Computed values

1. Mo (P6/mmm): DFT-PBEsol computed energy band gap 0.00 eV; vs measured: Mo (Im-3m): band gap 0 eV (a metal, no gap)